Ta (No. 229), tensile axis ∥ [211], all other σ$_{ij}$ = 0 / RPBE (remark: not checked against measurements) / engineering tensile strain at the peak stress 16.2 %
HfSi2 (Cmcm), slip by [001] on (010), between atomic planes 1.55 Å apart, axes c < a < b / RPBE on r2SCAN geometries (remark: not checked against measurements) / unstable stacking fault energy (relaxed only along the normal) 1775 mJ/m²
O vacancy in the vicinity of the a-SiO$_2$/a-Al$_2$O$_3$ interface, at a depth of 4.4 Å in amorphous Al$_2$O$_3$ from interface 1, 3-fold coordinated by Al / TASK (remark: one site in one model; a metastable level in HSE06; includes a wider rearrangement of the stack; not converged with the cell's size; a lower structure may be missing; the same calculation in HSE06 missed its lab check) / transition level above valence band of amorphous Al2O3 (+2/+1) 3.50 eV
Al3Nb (I4/mmm), Mg on Nb's site, D022 structure / RPBE (remark: not checked against measurements; may not be converged with the cell's size) / formation energy relative to that of Mg's most stable site (extreme Al-rich limit, where a native defect costs no energy) 0.00 eV / formation energy relative to that of Mg's most stable site (extreme Nb-rich limit, where a native defect costs no energy) 2.85 eV / formation energy relative to that of Mg's most stable site (chemical potentials midway between their two extremes) 0.94 eV
1T-HfSe$_2$ monolayer, free-standing, with adjacent upper-face and lower-face Se vacancies at minimum separation and one Ag atom / rev-vdW-DF2 on r2SCAN+rVV10 geometries (remark: the same calculation in r2SCAN+rVV10 missed its lab check; the empty opening is metastable) / binding energy (at its deepest site, against the free atom, positive if bound) 3.04 eV / energy relative to the free atom (at the transition state for passing through) -2.04 eV / energy relative to an adatom on the pristine sheet (at its deepest site) -1.73 eV / energy relative to an adatom on the pristine sheet (at the transition state for passing through) -0.73 eV
amorphous In-Ga-Zn oxide (In:Ga:Zn = 3:1:1), O atom (bonded to 3 In and 1 Zn; 3.42 Å from the defect) at an O vacancy holding two H (charge 0; as two H on metals; the missing O was bonded to 2 In and 2 Zn; nearest metals Zn at 1.9 Å, In at 2.2 Å, Zn at 2.5 Å, In at 2.5 Å and Zn at 3.0 Å) / LAK on r2SCAN geometries (remark: such values missed their lab check; a learned potential made the glass) / quadrupole coupling C_Q of ¹⁷O 1.52 MHz
N dangling bond (backed by two Si) with Se in place of the N near the interface of SiO2 on Si3N4, distance from interface 2 into the amorphous Si$_3$N$_4$: 6.0 Å / r2SCAN meta-GGA (remark: one site in one model; one charge is only metastable; the glass itself may hold the carrier; the same calculation in HSE06 missed its lab check) / transition level above valence band of amorphous Si3N4 (+2/+1) -0.36 eV
gas-phase ion-pair production with cation rearrangement (e⁻ + SiCl$_3$(NSi$_2$H$_6$) → SiCl$_3$⁻ + NSi$_2$H$_6$⁺ + e⁻) / ωB97M-V//ωB97X-D3(BJ) (remark: not checked against measurements) / thermochemical threshold energy at 0 K 7.72 eV
substitutional P on the S site in freestanding 2H-WS$_2$ monolayer / r2SCAN+rVV10 + spin-orbit coupling (remark: a carrier spreads over the cell; such values missed their lab check) / transition level above valence band (0/-1) 0.38 eV / transition level below conduction band (0/-1) 1.33 eV / transition level relative to the vacuum level (0/-1) -5.34 eV
amorphous Si$_3$N$_4$ surface with 4.3 NH$_2$ nm⁻² and 4.3 NH nm⁻², reaction Mo(cht)(CO)3 → Mo(cht)(CO)2* + CO (Mo(cht)(CO)3 = tricarbonyl(cycloheptatriene)molybdenum) at a full inhibitor layer of acetic acid (bound by AcOH + NH2* → C2H3O2* + NH3; 4.3 per nm²), less one molecule per cell,, 1.16 nm² periodic slab model / r2SCAN+rVV10 (remark: one patch of a glass that a learned potential made; the slab has a lower form) / Bader charge of the reacting N atom at the transition state -1.95 e / Bader charge of the reacting Mo atom at the transition state 1.33 e / Bader charge of the reacting C atom at the transition state 1.10 e
interstitial N inside the layer of free-standing monolayer WSi$_2$N$_4$ / HSE06 hybrid DFT (remark: the same atoms are lower as another defect; an unsure charge correction; such values missed their lab check) / transition level above valence band (-1/-2) 3.22 eV / transition level below conduction band (-1/-2) -0.58 eV / transition level relative to the vacuum level (-1/-2) -2.26 eV
InGaZnO$_4$ (amorphous), Zn atom (bonded to 5 O; 3.93 Å from the defect) at an O vacancy holding two H (charge +2; as one H on metal and a hydroxyl; the missing O was bonded to 1 In and 2 Ga; nearest metals Ga at 1.9 Å, Ga at 2.1 Å, In at 2.3 Å, Zn at 2.9 Å and Zn at 3.1 Å) / r2SCAN meta-GGA (remark: not checked against measurements; a learned potential made the glass; includes a lasting rearrangement of the glass; without the cell's charged background, about 0.2 eV higher per unit of positive charge; with the core hole its sign may differ) / initial-state Zn 1s binding-energy shift (relative to its element's mean in the defect-free film) -0.18 eV / initial-state Zn 1s binding-energy shift (relative to the same atom without the defect) -0.18 eV
the gas-phase reaction GeH3(SMe) → GeH2 + MeSH / transition-state theory on PBE0-D3(BJ) (remark: not checked against measurements; the saddle lies below the separated products) / log10 of the high-pressure rate constant in s⁻¹ (200 °C) -7.3 / log10 of the high-pressure rate constant in s⁻¹ (300 °C) -3.6 / log10 of the high-pressure rate constant in s⁻¹ (400 °C) -1.1
gallium zinc oxide (amorphous, 1 Ga per 2 Zn), O atom (bonded to 2 Ga and 2 Zn; 3.89 Å from the defect) at interstitial H (charge +1; as a hydroxyl; nearest metals Ga at 2.4 Å, Zn at 2.4 Å, Zn at 2.4 Å, Zn at 2.7 Å and Zn at 2.9 Å) / r2SCAN meta-GGA (remark: such values missed their lab check; a learned potential made the glass; includes a lasting rearrangement of the glass) / quadrupole coupling C_Q of ¹⁷O -0.57 MHz / field-gradient asymmetry η 0.57
the aqueous cleavage of the Si-N bond of Si(NH2)2(OH)-NH2 (a cluster model of silicon nitride) by acid hydrolysis with H3O⁺, 3 further explicit waters, etchant at 1 mol/L, associative path / ωB97M-V/C-PCM//B3LYP-D4 (remark: this method missed its lab check; a structure keeps a stray imaginary mode) / Gibbs energy of the first intermediate relative to the separated reactants (adduct, 25 °C) -28.0 kJ/mol
RuAl (No. 221), Ag substitutional on Ru / r2SCAN meta-GGA / relaxation volume (216-site supercell) 3.7 Å³ / distance from the defect atom to the nearest Al atom 2.69 Å / Bader charge of the Ag defect atom -0.99 e